thallium indium sulfide-II, +4.5% shear strain between [0001] and [11-20] by MACE-MPA-0 (machine-learned potential) (remark: without LO-TO splitting) => highest-frequency Γ mode without LO–TO splitting 254 cm⁻¹
LaHfNO2 [Pmma, no. 51] by SevenNet-l3i5 (machine-learned potential) (remark: without LO-TO splitting) => highest-frequency Γ mode without LO–TO splitting 837 cm⁻¹
tungsten monocarbide [F-43m, no. 216] by DFT-PBEsol (remark: without LO-TO splitting) => highest-frequency Γ mode without LO–TO splitting 630 cm⁻¹
VW [Cmmm] by SevenNet-l3i5 (machine-learned potential) (remark: without LO-TO splitting) => highest-frequency Γ mode without LO–TO splitting 237 cm⁻¹
Al2AsP [P3m1, no. 156], +3% biaxial strain in the (10-10) plane, other dimensions held by DFT-PBE (remark: without LO-TO splitting) => highest-frequency Γ mode without LO–TO splitting 377 cm⁻¹
CdSnSSe [P4/mmm, no. 123] by DFT-PBE (remark: without LO-TO splitting) => highest-frequency Γ mode without LO–TO splitting 146 cm⁻¹
ZrMoCS [P-6m2, no. 187] by MACE-MPA-0 (machine-learned potential) (remark: without LO-TO splitting) => highest-frequency Γ mode without LO–TO splitting 421 cm⁻¹
Cd3Sc2O6 [R3m, no. 160] by SevenNet-0 (machine-learned potential) (remark: without LO-TO splitting) => highest-frequency Γ mode without LO–TO splitting 527 cm⁻¹
CoPdSi2 [P21] by PET-OMat-S (machine-learned potential) (remark: without LO-TO splitting) => highest-frequency Γ mode without LO–TO splitting 353 cm⁻¹
Bi2RuTiO6 [R-3] by PET-OMat-S (machine-learned potential) (remark: without LO-TO splitting) => highest-frequency Γ mode without LO–TO splitting 629 cm⁻¹
Ga3Al2P2Sb3 [Imm2, no. 44] by PET-MAD-S 1.6 (machine-learned potential) (remark: without LO-TO splitting) => highest-frequency Γ mode without LO–TO splitting 420 cm⁻¹
Pt3S2Se4 [C2/m], -2.4% biaxial strain in the (001) plane, other dimensions held by PET-MAD-S 1.6+D3(BJ) (machine-learned potential) (remark: doubtful: it relaxed to a cell whose proportions differ from the given one's by over 8%; without LO-TO splitting) => highest-frequency Γ mode without LO–TO splitting 328 cm⁻¹
Ta5C6 [P63/mcm, no. 193] by SevenNet-0 (machine-learned potential) (remark: without LO-TO splitting) => highest-frequency Γ mode without LO–TO splitting 647 cm⁻¹
BaHfN2 [R3m, no. 160], -2.4% biaxial strain in the (0001) plane by DFT-PBEsol (remark: without LO-TO splitting) => highest-frequency Γ mode without LO–TO splitting 792 cm⁻¹
Ga4As3P [P-43m, no. 215], on the lattice of In4As3P by PET-OMat-S+D3(BJ) (machine-learned potential) (remark: without LO-TO splitting) => highest-frequency Γ mode without LO–TO splitting 245 cm⁻¹
CsRbFe4As4 [Cmmm, no. 65] by PET-OMat-S (machine-learned potential) (remark: without LO-TO splitting) => highest-frequency Γ mode without LO–TO splitting 295 cm⁻¹
WMoS3Te [P3m1, no. 156], -3% biaxial strain in the (0001) plane by PET-OMat-S+D3(BJ) (machine-learned potential) (remark: without LO-TO splitting) => highest-frequency Γ mode without LO–TO splitting 460 cm⁻¹
BeGeP2 [I-42d, no. 122] by PET-OMat-S (machine-learned potential) (remark: without LO-TO splitting) => highest-frequency Γ mode without LO–TO splitting 600 cm⁻¹
Zr2AsN2 [I4/mmm, no. 139], at 2 GPa by DFT (LDA) (remark: without LO-TO splitting) => highest-frequency Γ mode without LO–TO splitting 741 cm⁻¹
WMoS4 [Pm, no. 6], +1.5% biaxial strain in the (001) plane by PBE+D3(BJ) (remark: without LO-TO splitting) => highest-frequency Γ mode without LO–TO splitting 444 cm⁻¹
Y2Sc3In2N7 [R3m, no. 160] by PET-OMat-S+D3(BJ) (machine-learned potential) (remark: without LO-TO splitting) => highest-frequency Γ mode without LO–TO splitting 607 cm⁻¹
B2 CoFe [Pm-3m] by DFT-r2SCAN (remark: without LO-TO splitting) => highest-frequency Γ mode without LO–TO splitting 276 cm⁻¹
Sn3TeSSe4 [Cm, no. 8] by PET-OMat-S (machine-learned potential) (remark: doubtful: it relaxed to a cell whose proportions differ from the given one's by over 8%; without LO-TO splitting) => highest-frequency Γ mode without LO–TO splitting 268 cm⁻¹
KMgScN2 [P-4m2], +0.8% uniaxial strain along [001] by DFT-PBEsol (remark: without LO-TO splitting) => highest-frequency Γ mode without LO–TO splitting 504 cm⁻¹